formula & symmetry & case & functional & remark & result \\
\hline
Si(111) with a monolayer of H (one on each outermost Si atom) & - & etch step (*Si)GeH2Cl + H(g) → *Si• + GeH3Cl(g) (H• breaking the last Ge-Si back bond, from the Ge side), 1.15 nm² cell & rev-vdW-DF2//r2SCAN+rVV10 & r2SCAN+rVV10 missed its lab check on barriers; for an etchant aimed at that atom, though a free one may go elsewhere; no saddle was found; semilocal DFT tends to lower or remove radicals' barriers & overall reaction barrier, taken as the greatest climb from any state to a later one on the energy profile including desorption 0.27 eV \\
fluorinated monoclinic HfO2(-111), with 18.3 F per nm² & - & etch step *HfF4 + HF(g) → *HfF4-F + H (on 1 O) (HF splitting its H-F bond), at a site where one Hf atom starts bonded to O at 1.96, O at 1.98, O at 2.22, F at 2.01, F at 2.05, F at 2.14, F at 2.34 Å, 1.31 nm² cell & HSE06-D3(BJ)//r2SCAN+rVV10 & not checked against measurements; the surface is metastable, as it has a lower form & adsorption energy E$_{ads}$ prior to reaction, with negative values for exothermic adsorption -0.71 eV; energy change from the separated reactants to the product 0.65 eV \\
the reaction HI* → H* + I* on Si-terminated NiSi2(111) precovered with 6.9 I per nm² & - & 1.15 nm² cell & harmonic transition-state theory on rev-vdW-DF2 & this method missed its lab check on clean surfaces' barriers & log10 of the reverse rate coefficient in s⁻¹ per surface site at 300 °C, for unit coverages of the reacting species 2.1 \\
the gas-phase abstraction Ru(cymene)(tmm) + F → Ru(cyclo[C(CH(CH3)2)CHCHC(CH2)CHCH])(tmm) + HF & - & cymene: p-cymene, tmm: trimethylenemethane & PW6B95-D3(BJ)//ωB97X-D3(BJ) & the same calculation in ωB97M-V missed its lab check on activation energies & enthalpy barrier at 298 K with respect to the free reactants on the doublet potential energy surface -166.3 kJ/mol \\
the gas-phase silylation Cu(iPr-amd) + Si2Cl6 → Cu(SiCl3) + SiCl3N(C(CH3)(NCH(CH3)2))(CH(CH3)2) & - & iPr-amd: N,N'-diisopropylacetamidinate & ωB97X-D3(BJ) & - & r(Cu–Si) for the bond formed in the first product 2.23 Å; Mayer bond order of the first product's new copper–silicon bond 1.04; Hirshfeld charge q(Cu) in the first product 0.30 e; new Si–N bond length in the second product 1.79 Å; BO_Mayer(Si–N) of the new bond in product 2 1.63; Hirshfeld charge at the Si center of the second product 0.36 e \\
amorphous In-Ga-O with In:Ga = 2:1 & - & In atom (with a share of the trapped electrons; neighbours O at 2.11, 2.16, 2.31 and 2.48 Å; nearest metal Ga at 2.65 Å; 1.61 Å from the defect) at an O vacancy holding one H (charge -1; as H on metal; the missing O was bonded to 2 In and 1 Ga; nearest metals In at 1.6 Å, Ga at 1.8 Å, In at 2.2 Å, In at 3.5 Å and In at 3.5 Å) & HSE06 on r2SCAN geometries & such values missed their lab check, which had only other elements; a learned potential made the glass; it may ionize in a larger cell; metals trap two of the electrons, and in HSE06 such forms are almost never as stable as charge +1 & quadrupole coupling constant C_Q of ¹¹⁵In 437 MHz; EFG asymmetry parameter η 0.67 \\
C & Fd-3m & B on C's site next to Sn on C's site, in its lowest form at each charge & HSE06 hybrid DFT & - & lowest principal elastic dipole moment at charge 0 (positive sign: defect expands the lattice) 42.0 eV; intermediate principal elastic dipole component, charge 0 (sign convention: positive = expansive) 55.2 eV; largest principal value of the elastic dipole tensor in charge state 0 (positive for lattice expansion) 55.2 eV \\
reaction IrCl(CO)* → IrCl* + CO* on Si-terminated IrSi(011) (axes b < a < c) precovered with 2.5 Cl per nm² & - & 1.57 nm² cell & rev-vdW-DF2 & this method missed its lab check on clean surfaces' barriers & reverse activation barrier from the separately adsorbed products 0.63 eV; ΔE$_{TS}$ relative to the clean surface (gas-phase reference for both) 0.09 eV \\
wurtzite GaN & P63mc & B on Ga's site next to Fe on Ga's site, charge -1, spin 2, about C1 symmetry & PBEsol on HSE06 geometries & - & total spin population on the B atoms 0.01 electrons; total spin population on the Fe atoms 3.42 electrons; total spin population on the Ga atoms 0.11 electrons; total spin population on the N atoms 0.46 electrons \\
α-cristobalite SiO2(101) with 4.9 single silanols per nm² & - & band of the Si-O stretch of OH bonded to Si (mixed with the bend of OH bonded to Si; motion of the slab's own bonds; the higher in wavenumber of 2 such; one mode per cell) at the reacting site before the step O-HfCl2(OH)* + H2O → O-HfCl(OH)2* + HCl (earlier: HfCl4 binds at O-H and loses Cl as HCl, then H2O replaces the grafted group's Cl with OH, releasing HCl), 1.6 nm² cell & rev-vdW-DF2 & such values missed their lab check in r2SCAN+rVV10 & harmonic vibrational frequency 977 cm⁻¹ \\
SiHCl$_{3}$* → SiCl$_{3}$* + H*, Ni/Si-terminated NiSi(111), 1.9 acac nm⁻² precoverage & - & 1.54 nm² cell, acac: acetylacetonate & harmonic transition-state theory on r2SCAN+rVV10//rev-vdW-DF2 & the same calculation in rev-vdW-DF2 missed its lab check on clean surfaces' barriers; may be too fast, as any rise to the separated fragments isn't counted & log10 k$_{fwd}$ (s⁻¹) at 200 °C 7.9; log10 k$_{fwd}$ (s⁻¹) at 300 °C 8.5; log10 k$_{fwd}$ (s⁻¹) at 400 °C 9.0; log10 of the reactive sticking coefficient at 300 °C, neglecting site blocking by the layer -3.5 \\
amorphous In-Zn-O with In:Zn = 5:1 & - & In atom (bonded to 5 O at 2.05 to 2.20 Å), defect-free, quenched sample 3 & r2SCAN with semicore states & such values missed their lab check, which had only other elements; a learned potential made the glass; the sign means little, as η is near 1 & quadrupole coupling constant C_Q of ¹¹⁵In 166 MHz \\